Relaxed structures from a DFT study of a free-standing 1.07 nm thick (11-20) film of Al3Ir (P63/mmc); 5 atomic layers

They can include metastable forms, forms that only their symmetry keeps from distorting, and reference structures, such as a clean host or a free molecule. Many lattices were held, and may come from another functional.

A film (30 Al and 10 Ir atoms), relaxed in PBEsol:
40
Lattice="7.3947 0 0 0 7.7377 0 0 0 23.5" pbc="T T F"
Al 7.348 1.934 7.333
Al 0.047 5.803 7.333
Al 2.498 0.62 7.382
Al 2.498 3.249 7.382
Al 4.897 4.488 7.382
Al 4.897 7.118 7.382
Ir 4.863 1.934 7.645
Ir 2.532 5.803 7.645
Al 6.146 0.609 9.534
Al 6.146 3.26 9.534
Al 1.248 4.478 9.534
Al 1.248 7.129 9.534
Al 3.589 1.934 9.646
Al 3.805 5.803 9.646
Ir 1.121 1.934 9.657
Ir 6.273 5.803 9.657
Al 2.402 0.598 11.75
Ir 4.836 1.934 11.75
Al 7.29 1.934 11.75
Al 2.402 3.271 11.75
Al 4.993 4.466 11.75
Al 0.105 5.803 11.75
Ir 2.559 5.803 11.75
Al 4.993 7.14 11.75
Ir 1.121 1.934 13.843
Ir 6.273 5.803 13.843
Al 3.589 1.934 13.854
Al 3.805 5.803 13.854
Al 6.146 0.609 13.966
Al 6.146 3.26 13.966
Al 1.248 4.478 13.966
Al 1.248 7.129 13.966
Ir 4.863 1.934 15.855
Ir 2.532 5.803 15.855
Al 2.498 0.62 16.118
Al 2.498 3.249 16.118
Al 4.897 4.488 16.118
Al 4.897 7.118 16.118
Al 7.348 1.934 16.167
Al 0.047 5.803 16.167

A film (30 Al and 10 Ir atoms), relaxed in r2SCAN:
40
Lattice="7.3947 0 0 0 7.7377 0 0 0 23.5" pbc="T T F"
Al 2.503 0.624 7.394
Al 7.354 1.934 7.353
Al 2.503 3.245 7.394
Al 4.892 4.493 7.394
Al 0.041 5.803 7.353
Al 4.892 7.114 7.394
Ir 4.872 1.934 7.644
Ir 2.523 5.803 7.644
Al 6.15 0.613 9.541
Al 6.15 3.256 9.541
Al 1.245 4.482 9.541
Al 1.245 7.125 9.541
Al 3.604 1.934 9.646
Al 3.79 5.803 9.646
Ir 1.138 1.934 9.66
Ir 6.257 5.803 9.66
Al 2.41 0.604 11.75
Ir 4.853 1.934 11.75
Al 7.306 1.934 11.75
Al 2.41 3.265 11.75
Al 4.984 4.472 11.75
Al 0.088 5.803 11.75
Ir 2.541 5.803 11.75
Al 4.984 7.134 11.75
Ir 1.138 1.934 13.84
Ir 6.257 5.803 13.84
Al 3.604 1.934 13.854
Al 3.79 5.803 13.854
Al 6.15 0.613 13.959
Al 6.15 3.256 13.959
Al 1.245 4.482 13.959
Al 1.245 7.125 13.959
Ir 4.872 1.934 15.856
Ir 2.523 5.803 15.856
Al 2.503 0.624 16.106
Al 7.354 1.934 16.147
Al 2.503 3.245 16.106
Al 4.892 4.493 16.106
Al 0.041 5.803 16.147
Al 4.892 7.114 16.106
